Simulation summary

With HSE06, as a correction to r2SCAN+rVV10, we obtain for a (0001)-oriented surface of strontium gallium bromide SrGa2Br6 (R3, #146) an IP (HSE06, most stable facet) of 7.27 eV and an electron affinity (EA) from the HSE06 hybrid functional of 3.15 eV.

Calculations on LaCdAsTe (P-3m1, #164) with r2SCAN+rVV10 yield a theoretical density of 6.04 g/cm³, an E_hull (compound itself excluded from the hull) of 111 meV per atom and a cohesive energy E_c of 3.83 eV per atom.

Calculations on LiSi4Te (P-3m1) with r2SCAN+rVV10 yield an average volume per atom of 21.5 Å³/atom.

With HSE, we obtain for Zn7PbGe8As16 (P1, #1) a magnetic moment per atom of 0.00 μ_B/atom.